Calculated properties

Calculations on a (0 1 0) slab of MnFe2Ga [Immm, #71] (4.0 Å thick) with PBEsol+SOC yield a work function of 4.45 eV.
Calculations on a (0 0 1) slab of Mg2LaY2 [Cmcm, #63] (11.0 Å thick) with HSE12s yield a work function of 3.36 eV.
With SG4, we obtain for a (0 1 0) slab of Ti6MoCo5 [Cmmm, #65] (12.5 Å thick) a work function of 4.20 eV.
With rVV10, we obtain for a sheet of MnS2 [R-3m] (1 layer) a work function of 5.87 eV.
Calculations on the (11-20) surface of FeCo6Pd [P3m1] (5.0 Å film) with PBEsol yield a work function of 4.53 eV.
With PBEsol, we obtain for a slab cut parallel to the (110) plane of Ru4RhAl5 (t_film ≈ 9 Å, surface ∥ parent {310}_cubic, outermost Al → Pt) a work function of 4.96 eV.
Calculations on a (1 1 0) slab of Sc5CoAg4 [P4/mmm, #123] (4.6 Å thick) with HSE06 yield a work function of 3.53 eV.
Calculations on the (110) surface of MnP-type ZrTe [Pnma] (5.0 Å film) with r2SCAN yield a work function of 3.93 eV.
Calculations on a (1 1 0) slab of TaPd2Zn [P4/mmm, #123] (8.0 Å thick) with HSE06 yield a work function of 4.40 eV.
Calculations on the (11-20) surface of Nb3V4Sn2 [P-3m1] (6.7 Å film) with r2SCAN+SOC yield a work function of 4.35 eV.
With PBEsol, we obtain for a (1 0 1) slab of TaRh [P4/mmm, #123] (13.7 Å thick) a work function of 4.52 eV.
With PBEsol, we obtain for a (10-10) slab of WRh5 [P-62m, #189] (8.1 Å thick) a work function of 4.66 eV.
With PBEsol, we obtain for a slab cut parallel to the (100) plane of SrInN (around 10 Å in thickness, indices relative to the ordered structure's axes, outermost In exchanged for Tl) a work function of 3.23 eV.
Calculations on the (11-20) surface of Ru [R-3m] (6.7 Å film) with AM05 yield a work function of 4.20 eV. When Ru (hcp, P63/mmc) is measured, the work function is 4.71 eV (298 K).
With PBEsol, we obtain for a slab cut parallel to the (110) plane of HfPdCu (ca. 7 Å thick, outermost copper exchanged for zinc) a work function of 4.56 eV.
With TM, we obtain for a (0 0 1) slab of Ti2Mo [I4/mmm, #139] (14.1 Å thick) a work function of 3.55 eV.
With HSE06, we obtain for a (1 0 0) slab of Ni3CuAl2 [Cmmm, #65] (3.5 Å thick) (remark: doubtful: the k-mesh, or the interpolation on it, may be too coarse) a work function of 4.49 eV.
Calculations on a (0 0 1) slab of LaScIn [P4/nmm, #129] (7.8 Å thick) with LDA yield a work function of 2.79 eV.
Calculations on a (1 0 0) slab of VMo4 [C2/m, #12] (18.9 Å thick) with HISS yield a work function of 4.16 eV.
Calculations on the (101) surface of Ta3WRu2 [P4/mmm] (9.0 Å film) with r2SCAN+SOC yield a work function of 4.26 eV.
With WC, we obtain for the (010) surface of ZrCoGe [Pnma] (3.9 Å film) a work function of 4.14 eV.
With r2SCAN, we obtain for the (001) surface of UWC2 [Pnma] (16.5 Å film) a work function of 4.88 eV.
Calculations on a (1 0 1) slab of BaRh2Ge2 [I4/mmm, #139] (3.9 Å thick) with HISS yield a work function of 4.34 eV.
With HSE06, we obtain for a (1 1 0) slab of Sc4RuAg3 [P4/mmm, #123] (11.5 Å thick) a work function of 3.65 eV.
Calculations on a (1 1 0) slab of MgScNi [P4/mmm, #123] (9.0 Å thick) with r2SCAN yield a work function of 3.63 eV.
Calculations on a (0 0 1) slab of LaIrZn [Pnma, #62] (12.3 Å thick) with PBEsol yield a work function of 2.62 eV.
With r2SCAN, we obtain for a (11-20) slab of CaScB4 [P6/mmm, #191] (4.8 Å thick) a work function of 3.28 eV.
With PBEsol, we obtain for a 2D form of TiSnS3Se (remark: doubtful) a work function of 6.03 eV.
Calculations on the (100) surface of WRuNi2 [I-4m2] (7.4 Å film) with r2SCAN+rVV10 yield a work function of 4.81 eV.
With PBEsol, we obtain for a (1 0 0) slab of Ag2In3 [P4/mbm, #127] (3.7 Å thick) (remark: doubtful) a work function of 3.95 eV.
With vdW-DF-cx, we obtain for a (0 0 1) slab of Au2Ag3 [C2/m, #12] (9.1 Å thick) a work function of 4.30 eV.
Calculations on a (1 1 0) slab of InBi [I4/m, #87] (8.5 Å thick) with LDA yield a work function of 4.41 eV.